First-principles data

Crystal & Symmetry & System & Functional & Band-edge margin for hydrogen production at pH 7 with the HSE06 hybrid functional [eV] & Band-edge overpotential for oxygen evolution χ(O₂) at pH 7 (HSE06) [eV] & Limiting margin by which the HSE06 band edges straddle the water redox potentials at pH 7 [eV] \\
\hline
monoclinic In2 Li2 S6 Si1 (010) surface & No. 9 & atoms: as cut, against: water & band alignment (HSE06, as a correction to r2SCAN+rVV10) & 0.36 & 1.65 & 0.36 \\
monoclinic Cd1 Cu1 Ga1 S3 (010) surface & No. 8 & atoms: as cut, against: water & band alignment (HSE06, as a correction to r2SCAN+rVV10) & 0.47 & -0.24 & -0.24 \\